Calculated properties

Crystal & Space group & Functional & Result \\
\hline
Ac3 Cr2 Li1 O9 & C2 & r²SCAN+U & m$_e$*[010] 9.2 m_e; effective electron mass in the a direction 27 m_e \\
SrIn2NpF8 & Pmmm & r2SCAN meta-GGA & effective electron mass in the a direction 38 m_e \\
RaY2F8 & C2/m & r2SCAN meta-GGA & effective mass of electrons at an angle of 12° to the normal of the ab plane 0.81 m_e; conduction-band effective mass at 12° from the a axis 0.91 m_e; m$_e$*[010] 1.1 m_e \\
C2 La1 O6 Tl1 & C2/c & r2SCAN meta-GGA & conduction-band effective mass 4° off the bc-plane normal 2.8 m_e; m$_e$*[010] 3.1 m_e; effective mass m$_n$* for electrons 4° away from the c axis 13 m_e \\
Br4 Ga2 Pb1 & Cmmm & r²SCAN+rVV10 & c-axis electron effective mass 0.30 m_e; effective electron mass in the a direction 0.33 m_e; m$_e$*[010] 0.62 m_e \\
K1 Pb1 S2 Tl1 & C2/m & r²SCAN+rVV10 & effective mass m$_n$* for electrons 21° away from the c axis 1.4 m_e; m$_e$* at 2° from [101] 2.9 m_e; m$_e$*[010] 3.3 m_e \\
Er4 O7 S3 Si2 & I4$_1$/amd & r2SCAN meta-GGA & ab-plane effective electron mass 1.7 m_e; c-axis electron effective mass 0.94 m_e \\
Co1 F5 Ru1 & C2/c & r²SCAN+U & effective electron mass along a* 11 m_e \\
C9H6DyN3O7 & P-1 & r²SCAN+rVV10 & m$_e$* at 5° from the (010) plane normal 2.5 m_e; conduction-band effective mass at 3° from the a axis 13 m_e; effective mass of electrons at an angle of 3° to the normal of the ab plane 37 m_e \\
Li3PO4 & Pnma & r2SCAN meta-GGA & effective electron mass in the a direction 0.61 m_e; m$_e$*[010] 0.62 m_e; c-axis electron effective mass 0.69 m_e \\
C$_6$H$_7$NO$_2$ & P-1 & r²SCAN+rVV10 & m$_e$* at 31° from b 1.4 m_e; m$_e$* at 37° from the (010) plane normal 4.0 m_e \\
Au1 Cs2 S4 Ta1 & Fddd & r²SCAN+rVV10 & effective electron mass in the a direction 0.71 m_e; m$_e$*[010] 2.0 m_e; c-axis electron effective mass 3.8 m_e \\
C$_{40}$H$_{16}$Br$_2$N$_8$O$_2$ & C2 & r²SCAN+rVV10 & c-axis electron effective mass 2.0 m_e; m$_e$*[010] 3.2 m_e \\
C16H18OS & P-1 & r²SCAN+rVV10 & conduction-band effective mass at 16° from the a axis 1.1 m_e; m$_e$* at 5° from [1−11] 2.9 m_e; m$_e$* at 26° from b 34 m_e \\
Br2 F2 Ge1 Tl2 & I4/mmm & r2SCAN meta-GGA & ab-plane effective electron mass 0.59 m_e; c-axis electron effective mass 0.35 m_e \\
Ba3 Mn2 O9 Zr1 & P6$_3$/mmc & r²SCAN+U & ab-plane effective electron mass 18 m_e; c-axis electron effective mass 22 m_e \\
C2 Fe1 O6 Tl2 & C2/m & r²SCAN+U+rVV10 & effective electron mass in the a direction 0.57 m_e; m$_e$*[010] 0.59 m_e; electron effective mass perpendicular to the ab plane 7.8 m_e \\
alluaudite-type NaCdIn$_2$(PO$_4$)$_3$ & - & r2SCAN meta-GGA & effective mass m$_n$* for electrons 5° away from the c axis 0.42 m_e; m$_e$*[010] 0.44 m_e; conduction-band effective mass 5° off the bc-plane normal 0.51 m_e \\
Ca1 O5 Sn2 & Cmcm & r2SCAN meta-GGA & c-axis electron effective mass 0.28 m_e; effective electron mass in the a direction 0.29 m_e; m$_e$*[010] 0.36 m_e \\
K2RuO2F4 & C2/m & r2SCAN meta-GGA & m$_e$*[010] 7.6 m_e; effective mass m$_n$* for electrons 15° away from the c axis 17 m_e; conduction-band effective mass 15° off the bc-plane normal 20 m_e \\
Cd1 Li2 O12 P4 & Pnma & r2SCAN meta-GGA & m$_e$*[010] 0.55 m_e; c-axis electron effective mass 0.62 m_e; effective electron mass in the a direction 0.63 m_e \\
Be1 Br3 Li1 & P2$_1$/m & r²SCAN+rVV10 & m$_e$*[010] 0.24 m_e; m$_e$* at 20° from [101] 0.88 m_e; m$_e$* at 7° from [10−1] 1.6 m_e \\
F6 Hf1 Li1 Na1 & P-31c & r2SCAN meta-GGA & ab-plane effective electron mass 6.8 m_e; c-axis electron effective mass 8.9 m_e \\
F6 K3 Na2 Tl1 & C2/m & r2SCAN meta-GGA & m$_e$*[010] 0.32 m_e; m$_e$* at 5° from [10−1] 27 m_e; effective mass of electrons at an angle of 28° to the normal of the ab plane 29 m_e \\